* the reaction CH3OH* → CH3* + OH* on Rh(211) precovered with 1.7 (Cp) per nm², 1.78 nm² cell: harmonic transition-state theory on r2SCAN+rVV10//rev-vdW-DF2 (remark: the same calculation in rev-vdW-DF2 missed its lab check on clean surfaces' barriers; the layer rearranges into a higher form than its reference, and a lower one may exist; the search may have missed a lower arrangement of the layer; the slab's lower magnetic state isn't used) 200 °C forward rate constant, log10(k/s⁻¹) -3.4, 300 °C forward rate constant, log10(k/s⁻¹) -0.5, 400 °C forward rate constant, log10(k/s⁻¹) 1.6, log10 of the reverse rate constant in s⁻¹ at 300 °C, per site at unit coverages -11.1, log10(reaction probability per collision from the gas) at 300 °C, site blocking by the layer ignored -9.6